Calculated properties

According to r²SCAN+rVV10, the (001) surface of Cd2SbAs (Pca21) has a surface energy of 0.6 J/m2. At the r²SCAN+rVV10 level, the (10-1) surface of uzonite (As4S5) shows a surface energy of 0.1 J/m2. At the r2SCAN level, the (011) surface of Sr2CaWO6 (P21/c) (remark: perhaps lowered by a distortion) shows a surface energy of 1.2 J/m2. According to PBEsol, the (111) surface of Os4AlSi3 (P4/mmm) has a surface energy of 2.4 J/m2. According to r2SCAN, the (100) surface of TlAgS (Pnma) has a surface energy of 0.2 J/m2. According to r2SCAN, the (213) surface of ScAu3 (I4/mmm) has a surface energy of 1.2 J/m2. According to r2SCAN, the (10-12) surface of Mn3CoPd2 (P-3m1) has a surface energy of 1.8 J/m2. At the r2SCAN level, the (111) surface of ScHfAu2 (Fm-3m) shows a surface energy of 1.5 J/m2.